Calculated properties

| Compound | Space group | Case | Functional | Remark | Result |
|---|---|---|---|---|---|
| TiMnCoGa intermetallic | F4̄3m | under biaxial strain of -0.8% in the (001) plane | DFT-PBEsol | - | net magnetic moment 0.2 μB/atom |
| Mn2FeZnC | P4/mmm | - | SCAN | doubtful | volume 12 Å³/atom |
| Co7Ni2Cu | P3m1 | - | DFT-r2SCAN | - | net magnetic moment 1.4 μB/atom |
| niobium sulfide NbS₂ | R3m | - | r2SCAN+D3(BJ) | - | volume 19 Å³/atom |
| calcium cobalt fluoride CaCoF₆ | R3̄m | in the BaCoF₆ lattice | DFT-r2SCAN | - | mean distance to the nearest neighbour 1.983 Å; mean distance from the Ca site to its 12 nearest neighbours 2.810 Å |
| TiCo₂Ni intermetallic | I4̄m2 | - | DFT-PBEsol | - | formation energy -0.3 eV/atom |
| Sr₂HfAsO₆ | P2₁/c | - | DFT-r2SCAN | - | reflectance at 589 nm 7.891 %; refractive index at 589 nm 1.781; extinction coefficient at 589 nm 0.022; refractive index at 193 nm 2.993; extinction coefficient at 193 nm 0.667 |
| zirconium cobalt germanide ZrCoGe | Pnma | under biaxial strain of +1% in the (001) plane | DFT-PBEsol | - | calculated band gap 0.0 eV |